Computed values

Q: What does MACE-MPA-0 (machine-learned potential) give for MnFe4Co2Pt (I4/mmm) (remark: without LO-TO splitting)?
A: The highest-frequency Γ mode without LO–TO splitting is 297 cm^-1.

Q: What does r²SCAN give for Rh2Cu7 (Fmmm) (remark: without LO-TO splitting)?
A: The highest-frequency Γ mode without LO–TO splitting is 238 cm^-1.

Task: estimate the GGA-PBEsol result for Sr2IrPt3In4 (P-4m2) (remark: without LO-TO splitting).
Answer: highest-frequency Γ mode without LO–TO splitting 198 cm^-1

Q: What does MACE-MPA-0 (machine-learned potential) give for Mg2ScMoO6 (C2/m) (remark: without LO-TO splitting)?
A: The highest-frequency Γ mode without LO–TO splitting is 743 cm^-1.

Task: estimate the MACE-MPA-0 (machine-learned potential) result for K5AuO2Se (P4/mmm) (remark: without LO-TO splitting).
Answer: highest-frequency Γ mode without LO–TO splitting 567 cm^-1

Q: What does GGA-PBEsol give for Lu (P63/mmc) (+1.5% uniaxial strain along [11-20]) (remark: without LO-TO splitting)?
A: The highest-frequency Γ mode without LO–TO splitting is 128 cm^-1.

Q: What does SevenNet-0 (machine-learned potential) give for BaGdO6I (P312) (remark: without LO-TO splitting)?
A: The highest-frequency Γ mode without LO–TO splitting is 618 cm^-1.

Q: What does GAM give for ordered Ga0.25Al0.75P (Pmm2) (remark: without LO-TO splitting)?
A: The highest-frequency Γ mode without LO–TO splitting is 438 cm^-1.